Computed values

With WC, we obtain for HfNi2Si2 (I4/mmm, #139) (remark: doubtful: it includes the strain energy of another functional's geometry) an enthalpy of formation of -0.81 eV per atom. Calculations on Zr4CN3 (I4/mmm, #139) with r²SCAN yield an enthalpy of formation of -1.77 eV per atom. With r²SCAN, we obtain for TaVW2 (P2/m, #10) an enthalpy of formation of -0.04 eV per atom. Calculations on CuNbGe (I4/mmm, #139) with PBEsol+SOC (remark: doubtful: it includes the strain energy of another functional's geometry) yield an enthalpy of formation of -0.35 eV per atom. Calculations on Ti2RuAl (Immm, #71) with MACE-MPA-0 (machine-learned potential) yield an enthalpy of formation of -0.53 eV per atom. Calculations on MgCu2GeTe2Se2 (Fmm2, #42) with N12 yield an enthalpy of formation of -0.30 eV per atom. Calculations on Pt3In4 (R-3m, #166) with GGA-PBEsol yield an enthalpy of formation of -0.43 eV per atom. Calculations on Ti3S5Se (Cm, #8) with r²SCAN (remark: doubtful: it includes the strain energy of another functional's geometry) yield an enthalpy of formation of -1.49 eV per atom. With r²SCAN, we obtain for LaNiAl3 (I4mm, #107) an enthalpy of formation of -0.57 eV per atom. Calculations on Hf2TiSe6 (R-3, #148) with r2SCAN+D3(BJ) yield an enthalpy of formation of -1.46 eV per atom. With PET-MAD-S 1.6 (machine-learned potential), we obtain for ordered Ge0.5Sn2.5C (R3m, #160) an enthalpy of formation of 0.59 eV per atom. With r2SCAN+D3(BJ), we obtain for BiInSb2Te6 (Cm, #8) an enthalpy of formation of -0.23 eV per atom. With SG4, we obtain for FrRbSeS3 (Cm, #8) an enthalpy of formation of -0.52 eV per atom. With HSE, we obtain for SrAu3Ga2 (P6/mmm, #191) an enthalpy of formation of -0.48 eV per atom. Calculations on CoCu8 (I4/mmm, #139) with GGA-PBEsol yield an enthalpy of formation of 0.08 eV per atom. With TM, we obtain for HgYOSe (C2, #5) (remark: doubtful) an enthalpy of formation of -2.02 eV per atom. Calculations on AcLu3O4Se2 (Cm, #8) with r2SCAN+D3(BJ) (remark: doubtful: it includes the strain energy of another functional's geometry) yield an enthalpy of formation of -3.33 eV per atom. With r2SCAN+D3(BJ)-ATM, we obtain for ordered In0.75Ga0.25P (Amm2, #38) an enthalpy of formation of -0.38 eV per atom. Calculations on NbPdSi (P6_3/mmc, #194) with r²SCAN yield an enthalpy of formation of -0.49 eV per atom. In experiments on PbO (Pbcm), the formation enthalpy is -215.33 kJ/mol (β, yellow, orthorhombic, 298.15 K). With SevenNet-l3i5 (machine-learned potential), we obtain for beta-lead(II) oxide (Pbcm, #57) (remark: doubtful: it includes the strain energy of another functional's geometry) an enthalpy of formation of -1.09 eV per atom. With PET-OMat-S (machine-learned potential), we obtain for CaHfN2 (R-3m, #166) an enthalpy of formation of -0.91 eV per atom. With r²SCAN, we obtain for TiTaNb2C2 (P3m1) an enthalpy of formation of -0.67 eV per atom. With GGA-PBEsol, we obtain for Mg2CdBN3 (P6_3/mmc, #194) an enthalpy of formation of -0.56 eV per atom. Calculations on Ti2ZrRh (P4/mmm, #123) with DFT-LDA (remark: doubtful: it includes the strain energy of another functional's geometry) yield an enthalpy of formation of -0.40 eV per atom.